Computed values

Hf4C3O (Cmmm, No. 65)
functional: r2SCAN meta-GGA
volume per atom: 12 Å^3/atom

Mg2CdSnSe4 (Pmm2)
functional: HSE06 hybrid DFT
average DOS within approximately ±0.2 eV of the Fermi level: 0.049 states/eV per atom

ZrN (P63/mmc)
functional: DFT (PBEsol)
theoretical E_g: 0.0 eV
observed: ZrN (NaCl type, Fm-3m): band gap = 0 eV (a metal, no gap)

CaSeF6 (C2/m)
functional: HSE06 hybrid DFT
theoretical E_g: 6.0 eV

V2OH2F2 (C2/c, No. 15)
functional: r2SCAN meta-GGA
theoretical E_g: 1.1 eV

Rb3FeO4 (I4/mmm, No. 139)
functional: r2SCAN meta-GGA
volume per atom: 20 Å^3/atom

carbon disulphide (R-3c, No. 167)
functional: r2SCAN+D3(BJ)
ΔH_f: 0.2 eV atom⁻¹

Mg2Zr2PdPtIn2 (P-4m2, No. 115)
functional: r2SCAN meta-GGA
ΔH_f: -0.6 eV atom⁻¹

HfZrN2O (I4mm, No. 107)
functional: DFT (PBEsol)
remark: without LO-TO splitting
ω_max(Γ): 778 cm-1

CaGa2Sb (P4/mmm, No. 123)
functional: optPBE-vdW
lowest zone-centre optic mode frequency (negative when imaginary): -45.40 cm-1

LaNiAl (C2/m), +2.25% shear strain between [010] and [100]
functional: HSE06 hybrid DFT
average DOS within approximately ±0.2 eV of the Fermi level: 0.378 states/eV per atom
E_strained − E_unstrained: 1.747 meV atom⁻¹
stress in shear: 1.191 GPa

Ir2Ni (P-3m1), +1.5% biaxial strain in the (11-20) plane
functional: r2SCAN meta-GGA
perpendicular strain ε_⊥ along the (11-20) normal: -0.870 %

half-Heusler TbNiBi
functional: r2SCAN meta-GGA
maximum local spin moment: 6.010 μ_B

RhRu6Pt (P-6m2), on the lattice of RhCo6Pt
functional: r2SCAN meta-GGA
elastic stiffness coefficient c33: 1170 GPa
elastic stiffness coefficient c44: 226.9 GPa
Poisson's ratio (Hill): 0.309
speed of sound (longitudinal, polycrystalline): 7.960 km s⁻¹
polycrystalline shear wave velocity: 4.185 km s⁻¹
elastic Debye temperature θ_D: 611.7 K

Ir3Se2Te4 (C2/m, No. 12), uniaxial strain ε = -1.5% along [100]
functional: HSE06 hybrid DFT
average DOS within approximately ±0.2 eV of the Fermi level: 0.145 states/eV per atom

KV2S2O (P4/mmm, No. 123), (001)-plane biaxial strain: -0.8%
functional: PBEsol+DMFT
theoretical E_g: 0.0 eV